Simulation summary

Ba₄SnP [No. 123], neutral P_Sn, 24 atoms/cell by HSE => D(E) averaged from about 0.4 eV below to about 0.4 eV above E_F 0.466 states/eV per atom
LaCoBN [No. 129], Al_B, 1-in-8 replacement by vdW-DF-C09 => D(E) averaged from about 0.4 eV below to about 0.4 eV above E_F 0.370 states/eV per atom
Ti₄V₂C₃N₃ [No. 156], neutral C_N (site 2 of 3), 48 atoms/cell by GAM (remark: doubtful: the cells may differ in a second way, such as a distortion that only some of them made, so their differences needn't come from the stated change) => D(E) averaged from about 0.4 eV below to about 0.4 eV above E_F 0.445 states/eV per atom
Hf₂Zr₅TaN₈ [No. 1] by HSE03 => D(E) averaged from about 0.4 eV below to about 0.4 eV above E_F 0.228 states/eV per atom
Ni₂PtAg₅ [No. 65] by r²SCAN => D(E) averaged from about 0.4 eV below to about 0.4 eV above E_F 0.938 states/eV per atom, VRH shear modulus G 37.52 GPa, polycrystalline Young's modulus (Hill) 103.0 GPa, formation energy referenced to the Cmmm phases of Pt₃Ag₅ and Ni₃Ag₅ -11.17 meV per atom, Hill-averaged Poisson ratio 0.372, longitudinal acoustic velocity (polycrystalline average) 3.993 km s⁻¹
Ba₆In₂O [No. 14], neutral V_Ba (site 2 of 3), 36 atoms/cell by GGA-PBEsol => D(E) averaged from about 0.4 eV below to about 0.4 eV above E_F 0.981 states/eV per atom
FePd₂O₆, neutral Pd_Fe in a sheet, 36 atoms/cell by GGA-PBEsol => D(E) averaged from about 0.4 eV below to about 0.4 eV above E_F 0.292 states/eV per atom, spin polarisation of the electronic states near the Fermi level -98.23 %, total spin magnetic moment of the cell 6 μB, largest local magnetic moment (spin contribution) 1.655 μB
ordered Sn₀.₆Ge₀.₄ [No. 5] by r²SCAN => D(E) averaged from about 0.4 eV below to about 0.4 eV above E_F 0.082 states/eV per atom
ScVAu₄ [No. 123], Ag_Au (next to 5 Au, 4 Sc and 1 V), 1-in-16 replacement by r²SCAN => D(E) averaged from about 0.4 eV below to about 0.4 eV above E_F 0.462 states/eV per atom, spin polarisation of the electronic states near the Fermi level 30.65 %, total spin magnetic moment of the cell 7.645 μB, largest local magnetic moment (spin contribution) 2.197 μB
BaCa2Au2 [Cmc21], Sr substituting for Ba, 1 in 6 by HSE => D(E) averaged from about 0.4 eV below to about 0.4 eV above E_F 0.565 states/eV per atom
Sr4Ag [R-3m] by HSE => D(E) averaged from about 0.4 eV below to about 0.4 eV above E_F 0.898 states/eV per atom
BaRh2Sb [R-3m], Pb substituting for Sb, 1 in 8 by BEEF-vdW => D(E) averaged from about 0.4 eV below to about 0.4 eV above E_F 0.513 states/eV per atom
CuZnAs [No. 36] by GGA-PBEsol => D(E) averaged from about 0.4 eV below to about 0.4 eV above E_F 0.118 states/eV per atom
V₄TiNbGa₄ [No. 83] by MVS => D(E) averaged from about 0.4 eV below to about 0.4 eV above E_F 0.632 states/eV per atom
Mg₃Pd₄Sb [No. 166], neutral V_Mg (14-fold site), 32 atoms/cell by HSE => D(E) averaged from about 0.4 eV below to about 0.4 eV above E_F 0.254 states/eV per atom
Sc₃In₂Te₆ [No. 12] by TM => D(E) averaged from about 0.4 eV below to about 0.4 eV above E_F 0.275 states/eV per atom
La3Cu8Zn [P3m1] by r²SCAN => D(E) averaged from about 0.4 eV below to about 0.4 eV above E_F 0.553 states/eV per atom
Y4Ga3Al [Pmm2], neutral Ga vacancy (site 3 of 3), 32-atom cell by GGA-PBEsol => D(E) averaged from about 0.4 eV below to about 0.4 eV above E_F 0.920 states/eV per atom
Pt2In3 [P-3m1], Hf substituting for In (11-fold site), 5.56% Hf by r²SCAN => D(E) averaged from about 0.4 eV below to about 0.4 eV above E_F 0.245 states/eV per atom
YFe₂Ga₂C [No. 123], Lu_Y, 1-in-4 replacement by HSE => D(E) averaged from about 0.4 eV below to about 0.4 eV above E_F 0.253 states/eV per atom
SrMg₂Rh [No. 160] by r²SCAN-L => D(E) averaged from about 0.4 eV below to about 0.4 eV above E_F 0.509 states/eV per atom
Mg₂Au₄AgZn [No. 123], neutral Ag_Au, 32 atoms/cell by GGA-PBEsol => D(E) averaged from about 0.4 eV below to about 0.4 eV above E_F 0.270 states/eV per atom
YRu₃AlSn [No. 187] by EV93 => D(E) averaged from about 0.4 eV below to about 0.4 eV above E_F 1.154 states/eV per atom
Ca₂PdZn₄Si₃ [No. 115], In_Zn (site 1 of 3), 1-in-12 replacement by r²SCAN+rVV10 => D(E) averaged from about 0.4 eV below to about 0.4 eV above E_F 0.284 states/eV per atom